{"formula": "La2CuAuIn2Ga4", "sg": "Pmm2", "case": "1/1 superlattice", "xc": "optPBE-vdW", "electronic density of states near the Fermi level (within about 0.4 eV) [states/eV per atom]": 0.338}
{"formula": "La2Au8InAg", "sg": "P-4m2", "case": "1 + 1 superlattice", "xc": "r²SCAN", "electronic density of states near the Fermi level (within about 0.4 eV) [states/eV per atom]": 0.427}
{"formula": "Ti-Ir compound TiIr2", "sg": "C2/m", "xc": "vdW-DF2", "remark": "doubtful: it includes the strain energy of another functional's geometry", "E_f [eV atom⁻¹]": -0.67}
{"formula": "Cs3RbK2BiAs", "sg": "P3m1", "case": "2/2 superlattice", "xc": "GGA-PBEsol", "E_f [eV atom⁻¹]": -0.34}
{"formula": "Sc-Au-Tl-Cd compound Sc4Au2TlCd", "sg": "P4/mmm", "case": "2/2 superlattice", "xc": "r²SCAN", "E_f [eV atom⁻¹]": -0.61}
{"formula": "Sc-Ru-Ga compound ScRuGa", "sg": "Imma", "xc": "SevenNet-l3i5 (machine-learned potential)", "average volume per atom [A^3/atom]": 16.8}
{"formula": "Sc-Co-Al compound ScCo2Al2", "sg": "I4/mmm", "xc": "HSE", "computed E_gap [eV]": 0.00}
{"formula": "AgAl2S3Br", "sg": "Cm", "xc": "r²SCAN", "average volume per atom [A^3/atom]": 23.7}
{"formula": "CaMgSbI", "case": "2D sheet", "xc": "PET-OMat-S+D3(BJ) (machine-learned potential)", "E_f [eV atom⁻¹]": -1.13}
{"formula": "Ti2MoCo", "sg": "P4/mmm", "xc": "HSE", "remark": "doubtful: it includes the strain energy of another functional's geometry", "E_f [eV atom⁻¹]": -0.23}
{"formula": "CuPN2", "sg": "I-42d", "xc": "RPA@r2SCAN", "E_f [eV atom⁻¹]": -0.20}
{"formula": "potassium silver bromide KAgBr2", "sg": "P4/mmm", "case": "1/1 superlattice", "xc": "GGA-PBEsol", "E_f [eV atom⁻¹]": -1.01}
{"formula": "Ni5CuIn2", "sg": "R-3m", "xc": "r2SCAN+rVV10", "computed E_gap [eV]": 0.00}
{"formula": "Co2HfSiGe", "sg": "I4mm", "case": "3 + 3 superlattice", "xc": "GGA-PBEsol", "average volume per atom [A^3/atom]": 13.5}
{"formula": "LaCoIn2Bi", "sg": "P4/mmm", "xc": "HSE", "compression modulus [GPa]": 67}
{"formula": "YSiGe", "sg": "P6/mmm", "case": "2/2 superlattice", "xc": "r2SCAN+D3(BJ)+SOC", "E_f [eV atom⁻¹]": -0.55}
{"formula": "MoWBC2", "sg": "Imm2", "case": "1/1 superlattice", "xc": "PBEsol+DMFT", "highest long-lived on-site d-electron moment in the paramagnetic (PM) phase [μB]": 0.145, "maximum equal-time d-shell moment [μB]": 1.719, "mass enhancement m*/m": 1.079}
{"formula": "SrAgBi", "sg": "P63mc", "xc": "GGA-PBEsol", "remark": "doubtful", "lattice parameter c [Å]": 8.198}
{"formula": "palladium boride Pd2B", "sg": "Pnnm", "xc": "MS2", "electronic density of states near the Fermi level (within about 0.4 eV) [states/eV per atom]": 0.265}
{"formula": "Mn-Co-Ni compound MnCoNi2", "sg": "P4/mmm", "xc": "PET-OMat-S (machine-learned potential)", "average volume per atom [A^3/atom]": 11.2}
{"formula": "Mo-Fe compound MoFe3", "sg": "Cmcm", "xc": "EAM (force field)", "average volume per atom [A^3/atom]": 12.6}
{"formula": "Zr-Pd-Au-Ga compound Zr2PdAuGa2", "sg": "P-6m2", "case": "1/1 superlattice", "xc": "PET-OMAD-S (machine-learned potential)", "compression modulus [GPa]": 126}
{"formula": "Nb-W-Ir compound NbWIr6", "sg": "P-6m2", "case": "1/1 superlattice", "xc": "r²SCAN", "electronic density of states near the Fermi level (within about 0.4 eV) [states/eV per atom]": 0.448}
{"formula": "TaRuCoPt", "sg": "Pmmm", "xc": "OFR2", "electronic density of states near the Fermi level (within about 0.4 eV) [states/eV per atom]": 0.735}